Simulation summary

We ran r²SCAN ΔSCF on HSE06 geometries on a Si atom (bonded to 2 O at 1.62 to 1.66 Å and 2 Si at 2.34 Å; bonded to the added O; 1.3 Å into the Si from the interface) at a regular Si-Si bond with added O (charge 0; 1.1 Å into the Si from the interface) in a stack of nitrided SiO2 layer on (001)-oriented Si (remark: atoms' shifts narrowly missed their lab check; one small model of the interface; the frozen core made Si's shifts 12% too large in test molecules) and found that its Si 2p binding energy shift with respect to the same atom without the defect is 0.69 eV.

When a Si atom (bonded to 3 C at 1.87 to 1.93 Å and 1 Si at 2.51 Å; 1.9 Å from the defect's centre; 5.4 Å into the 4H-SiC from the interface) at a C vacancy (charge -2; 5.6 Å into the 4H-SiC from the interface) in a stack of SiO2 on 4H-SiC(1-100) is calculated with HSE06 ΔSCF (remark: atoms' shifts narrowly missed their lab check; one small model of the interface; the frozen core made Si's shifts 12% too large in test molecules), the Si 2p binding energy shift with respect to the average in the interior of defect-free 4H-SiC is -1.92 eV.